DFT results

MgBeHg8S4Se6 (C2); r²SCAN; average distance from Mg to its 4 nearest neighbors: 2.599 Å; average distance from Be to its 4 nearest neighbors: 2.272 Å
Mg7HgS2Te6 (Pm); GGA-PBEsol; average distance from Mg to its 4 nearest neighbors: 2.702 Å; average distance from Hg to its 4 nearest neighbors: 2.795 Å
Mg3Cd2HgTe6 (Cm); HSE06; average distance from Mg to its 4 nearest neighbors: 2.801 Å
Mg5Zn7Ge6O24 (P1); r²SCAN; average distance from Mg to its 4 nearest neighbors: 1.951 Å
Mg2Zn4S5Se (P1); HSE06; average distance from Mg to its 4 nearest neighbors: 2.459 Å
MgZnGa4Se6Te2 (C2); HSE06; average distance from Mg to its 4 nearest neighbors: 2.635 Å; average distance from Zn to its 4 nearest neighbors: 2.535 Å
Mg3HgSSe3 (Pm); GGA-PBEsol; average distance from Mg to its 4 nearest neighbors: 2.545 Å
Mg3CdSeTe3 (Amm2); r²SCAN; average distance from Mg to its 4 nearest neighbors: 2.748 Å